At the r2SCAN meta-GGA level, Mo₂N₄TaW (P3̄m1) (at 3 GPa) shows a density of states within about 0.2 eV of the Fermi energy of 0.317 states/eV per atom.
According to r2SCAN meta-GGA, AgPtTi (I4mm) (in the TiNiAg lattice) has a density of states within about 0.2 eV of the Fermi energy of 0.438 states/eV per atom and an avg. Fermi velocity vF of 4.077 10⁵ m/s.
According to DFT (PBEsol), MoTa (Imma) has a room-temperature resistivity of 5.9 uOhm cm.
According to DFT (PBEsol), Pb₃Se₄ (Pbam) has a frequency of the lowest Γ-point optical mode (negative values denote imaginary frequencies) of 22.30 cm^-1.
At the MACE-MPA-0 (machine-learned potential) level, CuGeZr (P6̄2m) shows a volume of 16.4 Å³/atom.
At the HSE06 hybrid DFT level, MgHgSn2P4 (I-4) shows a calculated band gap of 1.33 eV.
According to r2SCAN meta-GGA, LaNiTi₂ (P4/mmm) (remark: doubtful) has an avg. Fermi velocity vF of 2.301 10⁵ m/s.
According to r2SCANh, FrTl2NbS4 (I-42m) (-1.6% uniaxial strain along [110]) has a calculated band gap of 3.39 eV.
According to PET-MAD-S 1.6 (machine-learned potential), AuPd₇ (Fm3̄m) has a frequency of the lowest Γ-point optical mode (negative values denote imaginary frequencies) of 88.50 cm^-1.
According to PET-OMat-S (machine-learned potential), CuInSn (F4̄3m) (remark: without LO-TO splitting) has a maximum zone-center phonon frequency (no LO-TO splitting) of 133 cm^-1.
According to WC, AsHgKSr (F4̄3m) has a volume of 28.6 Å³/atom.
According to HSE06 hybrid DFT, Hg2Zn2S3Se (R3m) has an electron effective mass of 0.11 mₑ.
According to DFT (PBEsol), NbIn2 (P4/mmm) has a density of states within about 0.2 eV of the Fermi energy of 0.370 states/eV per atom, an avg. Fermi velocity vF of 5.798 10⁵ m/s, a shear modulus (VRH average) of 30.40 GPa, an E_Hill of 83.07 GPa, an elastic stiffness c11 of 203.7 GPa and an elastic stiffness c12 of 37.67 GPa.
According to rev-vdW-DF2, IrTi₂ (I4/mmm) has an elastic stiffness c13 of 139.2 GPa, an elastic stiffness c33 of 262.8 GPa, an elastic stiffness c44 of 124.8 GPa, a polycrystalline Poisson's ratio ν (Hill average) of 0.275, a longitudinal sound speed in the polycrystalline material of 5.550 km/s and a polycrystalline shear wave velocity of 3.094 km/s.
At the r2SCAN meta-GGA level, F₂Lu₂OSe (R3̄m) (-1% (112̄0) biaxial strain) shows a cell parameter along the c axis of 41.34 angstrom, a theoretical density of 9.170 g/cm3, an average nearest-neighbor distance ⟨dNN⟩ of 2.317 angstrom, a minimum first-shell coordination distance d_min of F of 2.207 angstrom, a distance from F to its farthest first-shell neighbor of 2.499 angstrom and an out-of-plane strain ε⊥ for the (112̄0) orientation of 0.837 %.
According to PET-MAD-S 1.6+D3(BJ) (machine-learned potential), Ag2CdGeSeS3 (Cm) has an enthalpy of formation of -0.45 eV/atom.